| Formula | Space group | System | Functional | Result |
|---|---|---|---|---|
| NiMnF4 | Pmc21 | - | r²SCAN+U | crystallographic density D_x 4.18 g/cc |
| TlAgTeO3 | Iba2 | - | r²SCAN+rVV10 | net magnetic moment μ 0.00 μB per atom |
| EuCu5 | P6/mmm | - | r2SCAN meta-GGA | E_f -0.11 eV/atom |
| TcOF2 | I4/mcm | - | r²SCAN+rVV10 | atomic volume 13.8 A^3/atom |
| ThNiAl2 | Pmma | - | GGA-PBEsol | crystallographic density D_x 7.77 g/cc; N(E_F) 0.47 per eV per atom |
| tetragonal MnV2O4 | I41/a | double counting: following, kelvin: 1200 | PBEsol+DMFT at 1200 K, paramagnetic | E_g (DMFT, paramagnetic) 0.5 eV; largest long-lived local moment along one axis in paramagnetic DMFT 4.8 Bohr magnetons; highest DMFT-calculated instantaneous local moment along the quantization axis 4.84 Bohr magnetons |
| LiOsMoO6 | P42nm | - | r²SCAN+U | E_f -1.71 eV/atom |
| BaSrTa2O6 | P4/mmm | - | r2SCAN meta-GGA | elastic shear modulus 93 GPa; elastic modulus 242 GPa |